DFT results

| formula | space group | system | method | remark | result |
|---|---|---|---|---|---|
| SrNiAs₂ | Cmcm | - | MACE-MPA-0 (machine-learned potential) | - | lowest zone-centre optic mode frequency (negative when imaginary) 58.17 cm^-1 |
| V3FeGaSe8 | R3m | neutral V vacancy, 26-atom cell | DFT (PBEsol) | doubtful | density of electronic states g(E) within roughly 0.4 eV on either side of the Fermi level 0.418 states/eV per atom; spin polarisation in the vicinity of the Fermi level -19.36 %; total spin magnetic moment of the cell 3.103 μ_B; highest spin moment of any atom 0.946 μ_B |
| La2Fe2O3S2 | I4/mmm | (100) surface, 3.9 Å film | SevenNet-0 (machine-learned potential) | - | specific surface energy 0.65 J/m2 |
| Ga6AlSb7 | Cm | Pb substituting for Ga (site 2 of 6), 1 in 18 | HSE06 hybrid DFT | - | calculated largest gap near EF 0.373 eV; calculated energy gap between occupied and unoccupied states 0.000 eV |
| RbNaMg₂P₂ | P4mm | - | vdW-DF3-opt1 | - | calculated largest gap near EF 1.151 eV; calculated energy gap between occupied and unoccupied states 1.151 eV |
| LiAlSi2O6 | C222 | Ge substituting for Al, 1 in 4 | WC | - | total spin magnetic moment of the cell 1 μ_B; highest spin moment of any atom 0.221 μ_B |
| Mn | I-43m | Ag substituting for Mn (site 4 of 4), 1 in 29 | r2SCAN+rVV10 | doubtful: it includes the strain energy of another functional's geometry | ΔE_sub 1.75 eV |
| TiVB2 | Pm | - | DFT (PBEsol) | doubtful: it relaxed to a cell whose proportions differ from the given one's by over 8% | density of electronic states g(E) within roughly 0.4 eV on either side of the Fermi level 0.442 states/eV per atom; mixing enthalpy with respect to Cmcm VB and Cmcm TiB 5.932 meV per atom |